Computed values

PBE0-D3(BJ)/SMD//B3LYP-D4 run on the aqueous cleavage of the Si-C bond of Si(NH2)3-CH2SiH3 (a cluster model of SiCN) by acid hydrolysis with H3O⁺, 3 further explicit waters, etchant at 1 mol/L, associative path (remark: this method missed its lab check) finished: free energy of the product complex with respect to the isolated reactants at 25 °C = -159.6 kJ mol⁻¹
LC-ωPBE-D3(BJ)/SMD//B3LYP-D4 run on aqueous Ge-Si scission with HF₂⁻ as the etching species (Ge(SiH₃)(OH)₂-SiH₃ cluster for SiGe), 3 added explicit waters, c(etchant) = 1 mol/L, along the associative path (remark: this method missed its lab check) finished: free energy of the product complex with respect to the isolated reactants at 25 °C = -12.2 kJ mol⁻¹
LC-ωPBE-D3(BJ)/SMD//B3LYP-D4 run on the aqueous oxidation of the Ge-Si bond of Ge(OH)2F-SiH3 (a cluster model of SiGe) by H2O2, 3 further explicit waters, etchant at 1 mol/L, multistep oxidation (remark: this method missed its lab check) finished: free energy of the product complex with respect to the isolated reactants at 25 °C = -413.9 kJ mol⁻¹
LC-ωPBE-D3(BJ)/SMD//B3LYP-D4 run on Si(OH)₂F–OSiH₃ + H₃O⁺(aq) (Si–O acid hydrolysis, SiO₂ cluster model), 6 added explicit waters, c(etchant) = 1 mol/L, along the associative path (remark: this method missed its lab check; probably too high, as the hydronium must stay beside the bond) finished: free energy of the product complex with respect to the isolated reactants at 25 °C = 39.9 kJ mol⁻¹
ωB97M-V/C-PCM//B3LYP-D4 run on the aqueous cleavage of the Si-N bond of SiF3-NH2 (a cluster model of silicon nitride) by H3PO4, 3 further explicit waters, etchant at 1 mol/L, associative path (remark: this method missed its lab check) finished: free energy of the product complex with respect to the isolated reactants at 25 °C = -77.5 kJ mol⁻¹
r2SCAN-D4/SMD//B3LYP-D4 run on the aqueous cleavage of the In-N bond of In(OH)2(H2O)-NHIn(OH)2(H2O) (a cluster model of InN) by HF2⁻, 3 further explicit waters, etchant at 1 mol/L, a path on which the metal first binds the new group (remark: this method missed its lab check; includes the metal's uptake of water; the metal may hold too few waters; forms with a further bridge, which can be much lower, were left out) finished: free energy of the product complex with respect to the isolated reactants at 25 °C = -56.7 kJ mol⁻¹
PBE0-D3(BJ)/SMD//B3LYP-D4 run on cleavage of the W–O bond by aqueous Cl⁻ in the WO₂(OH)-OWO₂OH cluster model of WO₃, explicit solvation by 3 further H2O, 1 mol dm⁻³ etchant, mechanism in which the metal first coordinates the new ligand (remark: this method missed its lab check; includes the metal's uptake of water; the metal may hold too few waters; forms with a further bridge, which can be much lower, were left out) finished: free energy of the product complex with respect to the isolated reactants at 25 °C = -4.6 kJ mol⁻¹
ωB97M-V/C-PCM//B3LYP-D4 run on aqueous SiH(NH₂)₂-NHSiH₃ + H2O reaction assisted by H₃PO₄ (Si–N cleavage, cluster model of hydrogen-rich nitride or polysilazane), 3 added explicit waters, c(etchant) = 1 mol/L, along the associative path (remark: this method missed its lab check) finished: free energy of the product complex with respect to the isolated reactants at 25 °C = -84.7 kJ mol⁻¹
PBE0-D3(BJ)/SMD//B3LYP-D4 run on In–N bond cleavage in In(OH)₂(H₂O)-NHIn(OH)₂(H₂O) (a cluster model of InN) by H₃PO₄ in aqueous solution, explicit solvation by 3 further H2O, 1 mol dm⁻³ etchant, mechanism in which the metal first coordinates the new ligand (remark: this method missed its lab check; includes the metal's uptake of water; the metal may hold too few waters; forms with a further bridge, which can be much lower, were left out) finished: free energy of the product complex with respect to the isolated reactants at 25 °C = -78.7 kJ mol⁻¹
PBE0-D3(BJ)/SMD//B3LYP-D4 run on aqueous cleavage of the In-O bond of In(OH)2(H2O)-OGa(OH)2(H2O) (a cluster model of an oxide of In, Ga, Zn or Sn, such as IGZO or ITO) by H2O2 (keeping its O-O bond), explicit solvation by 3 further H2O, 1 mol dm⁻³ etchant, mechanism in which the metal first coordinates the new ligand (remark: this method missed its lab check; includes the metal's uptake of water; the metal may hold too few waters; forms with a further bridge, which can be much lower, were left out) finished: free energy of the product complex with respect to the isolated reactants at 25 °C = -15.6 kJ mol⁻¹
LC-ωPBE-D3(BJ)/SMD//B3LYP-D4 run on reaction in water of the HF₂⁻ anion with the silicon nitride model compound Si(NHSiH₃)₂F-NHSiH₃ to break the Si–N bond, 3 added explicit waters, c(etchant) = 1 mol/L, along the associative path (remark: this method missed its lab check) finished: free energy of the product complex with respect to the isolated reactants at 25 °C = -32.4 kJ mol⁻¹
ωB97M-V/C-PCM//B3LYP-D4 run on aqueous cleavage of the Si-O bond of SiF2-O in the ring SiF2O(SiH2O)3 (a cluster model of SiO2) by water, +3 explicit H2O, pure H2O, associative (remark: this method missed its lab check) finished: free energy of the product complex with respect to the isolated reactants at 25 °C = 28.9 kJ mol⁻¹
ωB97M-V/SMD//B3LYP-D4 run on the aqueous cleavage of the Ge-Ge bond of GeH2(OH)-GeH3 (a cluster model of germanium) by OH⁻, 3 further explicit waters, etchant at 1 mol/L, associative path (remark: this method missed its lab check) finished: free energy of the product complex with respect to the isolated reactants at 25 °C = 13.0 kJ mol⁻¹
r2SCAN-D4/SMD//B3LYP-D4 run on cleavage of the Ge–Si bond by aqueous F⁻ in the Ge(OH)₃-SiH₃ cluster model of SiGe, 3 added explicit waters, c(etchant) = 1 mol/L, along the associative path (remark: this method missed its lab check) finished: free energy of the product complex with respect to the isolated reactants at 25 °C = -8.6 kJ mol⁻¹
LC-ωPBE-D3(BJ)/SMD//B3LYP-D4 run on reaction in water of the OH⁻ anion with the silicon nitride model compound Si(NH₂)₂F-NHSiH₃ to break the Si–N bond, 3 added explicit waters, c(etchant) = 1 mol/L, along the associative path (remark: this method missed its lab check) finished: free energy of the product complex with respect to the isolated reactants at 25 °C = -20.6 kJ mol⁻¹
ωB97M-V/C-PCM//B3LYP-D4 run on aqueous-phase Si–O bond-breaking reaction between H₃PO₄ and Si(OH)F₂-OH, 3 added explicit waters, c(etchant) = 1 mol/L, along the associative path (remark: this method missed its lab check) finished: free energy of the product complex with respect to the isolated reactants at 25 °C = 13.2 kJ mol⁻¹
ωB97M-V/SMD//B3LYP-D4 run on aqueous cleavage of the Si-O bond of Si(OH)3-OB(OH)3⁻ (a cluster model of borosilicate glass) by water (helped by H3PO4), 3 added explicit waters, c(etchant) = 1 mol/L, along the associative path (remark: this method missed its lab check) finished: free energy of the product complex with respect to the isolated reactants at 25 °C = -9.8 kJ mol⁻¹
r2SCAN-D4/SMD//B3LYP-D4 run on oxidation of the Ge–Ge bond in the germanium cluster model GeF₃–GeH₃ by peracetic acid in aqueous solution, stepwise oxidative pathway, 1 M etchant, 3 added explicit waters (remark: this method missed its lab check) finished: free energy of the product complex with respect to the isolated reactants at 25 °C = -377.4 kJ mol⁻¹
ωB97M-V/SMD//B3LYP-D4 run on aqueous cleavage of the Si-N bond of SiCl(OH)2-NHSiH3 (a cluster model of nitride with leftover Cl) by water, +3 explicit H2O, pure H2O, associative (remark: this method missed its lab check) finished: free energy of the product complex with respect to the isolated reactants at 25 °C = -18.2 kJ mol⁻¹
ωB97M-V/SMD//B3LYP-D4 run on Si–Si bond scission in SiH₂(OH)-Si(SiH₃)(GeH₃)₂ (SiGe cluster model) by aqueous F⁻, 3 added explicit waters, c(etchant) = 1 mol/L, along the associative path (remark: this method missed its lab check) finished: free energy of the product complex with respect to the isolated reactants at 25 °C = -51.9 kJ mol⁻¹
ωB97M-V/SMD//B3LYP-D4 run on Ge-Ge bond cleavage in Ge(GeH₃)(OH)₂-GeH₃ (a cluster model of germanium) by H₂F₃⁻ in aqueous solution, 3 added explicit waters, c(etchant) = 1 mol/L, along the associative path (remark: this method missed its lab check) finished: free energy of the product complex with respect to the isolated reactants at 25 °C = -6.4 kJ mol⁻¹
ωB97M-V/SMD//B3LYP-D4 run on Ge–Sn bond cleavage in GeH₂(OH)-SnH₃ (a cluster model of GeSn) by HF in aqueous solution, 3 added explicit waters, c(etchant) = 1 mol/L, along the associative path (remark: this method missed its lab check) finished: free energy of the product complex with respect to the isolated reactants at 25 °C = 10.7 kJ mol⁻¹
PBE0-D3(BJ)/SMD//B3LYP-D4 run on the aqueous cleavage of the Si-N bond of Si(NHSiH3)3-NH2 (a cluster model of silicon nitride) by OH⁻ with N(CH3)4⁺, 3 further explicit waters, etchant at 1 mol/L, its parts already together, associative path (remark: this method missed its lab check) finished: free energy of the product complex with respect to the isolated reactants at 25 °C = -57.6 kJ mol⁻¹
LC-ωPBE-D3(BJ)/SMD//B3LYP-D4 run on aqueous Si-Sn scission with HF₂⁻ as the etching species (SiH₃-SnH₃ cluster for SiGeSn), 3 added explicit waters, c(etchant) = 1 mol/L, along the associative path (remark: this method missed its lab check) finished: free energy of the product complex with respect to the isolated reactants at 25 °C = -44.6 kJ mol⁻¹